* bixbyite In2O3 (Ia-3), Ru on In's site, charge +2, spin 3/2, on the In site with 6 O at a mean 2.18 Å, about S6 symmetry, nucleus: In with 6 O at 2.17 to 2.23 Å, 5.08 Å from the atom with the most spin, mean of 6 alike: HSE (remark: the isotropic part lacks core polarization) ¹¹⁵In HFC tensor principal value closest to zero -1.44 MHz, A(¹¹⁵In) principal value (second largest in magnitude) -1.69 MHz, principal ¹¹⁵In hyperfine coupling constant of largest magnitude -1.81 MHz